| formula | case | functional | remark | initial-state C 1s binding-energy shift caused by the defect (one atom 2.2 Å from the defect's centre) [eV] | initial-state Si 2p binding-energy shift caused by the defect (one atom 2.3 Å from the defect's centre) [eV] | initial-state C 1s binding-energy shift caused by the defect (one atom 2.5 Å from the defect's centre) [eV] | initial-state Si 2p binding-energy shift caused by the defect (one atom 2.5 Å from the defect's centre) [eV] | initial-state C 1s binding-energy shift caused by the defect (one atom 2.6 Å from the defect's centre) [eV] | initial-state C 1s binding-energy shift caused by the defect (one atom 2.7 Å from the defect's centre) [eV] |
|---|---|---|---|---|---|---|---|---|---|
| SiO2 on a 4H-SiC(1-100) substrate | interstitial H (charge -1; 1.7 Å into the 4H-SiC from the interface; nearest its centre are H at 0.0 Å, C at 1.1 Å and Si at 2.0 Å) in a stack | PBEsol on HSE06 geometries | atoms' shifts narrowly missed their lab check; one small model of the interface | -0.52 | -0.40 | -0.51 | -0.36 | -0.52 | -0.28 |